Simulation summary

With r²SCAN, we obtain for Zr3Cu4Si2 deposited on ZnTe(001) an interface energy of 0.57 J/m^2.